Simulation summary

HSE06 run on MgI2, two-dimensional (2D) nanosheet, bilayer, 0° twist, I over deeper-lying I finished: CBM depth below vacuum = 2.45 eV
LDA run on NbSeTe, two-dimensional (2D) nanosheet, parallel-stacked bilayer with Se in the hollow position finished: density of states within about 0.2 eV of the Fermi energy = 0.981 states/eV per atom
PBE0@PBE run on orthorhombic HfGeO4 (Cmmm) finished: calculated VBM–CBM gap = 4.17 eV
MACE-MPA-0 (machine-learned potential) run on tetragonal AgNi2In (P4/mmm) finished: bulk elastic modulus = 120 GPa